First-principles data

one HCl molecule on unsupported monolayer h-BN containing a four-vacancy cluster (one N site and its three first neighbors) with substitutional O at its 6 edge sites by RPBE-D3(0) on r²SCAN+rVV10 geometries (remark: r2SCAN+rVV10 missed its lab check on the few such cases measured) -> adsorption energy at the physisorption minimum (negative for binding) -0.340 eV
AlCl3 on partially silylated alpha-cristobalite SiO2(101) with 2.4 OSiMe3 and 2.4 OH per nm², molecular adsorption, coverage 0.61 nm⁻² by r²SCAN+rVV10 (remark: not checked against measurements; distant slab atoms move, so it may depend on the cell's size; one of several forms of this termination) -> adsorption energy with respect to 1/2 Al2Cl6(g) -0.87 eV
AlMe3 adsorbed on bare tetragonal SrTiO3(001), TiO2-ended, molecular adsorption, coverage 0.83 nm⁻² by r²SCAN+rVV10 (remark: not checked against measurements; the real surface's reconstruction is left out; at best metastable, as a reacted form is lower in r2SCAN+rVV10) -> adsorption energy relative to half a TMA dimer in the gas phase -1.90 eV
AlMe2Cl adsorbed on bare θ-TaN(0001), ending in Ta, molecular adsorption, coverage 1.12 nm⁻² by r²SCAN+rVV10 (remark: this method missed its lab check; the surface is metastable, as it has a lower form; at best metastable, as a reacted form is lower in r2SCAN+rVV10) -> adsorption energy referenced to ½ [Me2AlCl]2 -1.93 eV